Compound & Symmetry & Functional & Result & lab value \\
\hline
copper & - & PET-OMAD-S (machine-learned potential) & VRH shear modulus G 51.66 GPa; Young's modulus (Voigt–Reuss–Hill average) 139.2 GPa; second-order elastic constant C$_{11}$ 185.4 GPa; second-order elastic constant C$_{12}$ 135.5 GPa; second-order elastic constant C$_{44}$ 83.79 GPa & shear modulus = 48.3 GPa (293 K, 99.9% purity), Young's modulus = 120 GPa (293 K, soft), C11 = 170 GPa (fcc, single crystal, listed beside 0 K calculations), C12 = 123 GPa (fcc, single crystal, 298 K), C44 = 75 GPa (from elastic measurements) \\
NbInO$_2$S$_2$ & Cmmm, No. 65 & PET-MAD-S 1.6 (machine-learned potential) & lowest zone-center optical phonon frequency (negative if imaginary) -73.11 cm-1 & - \\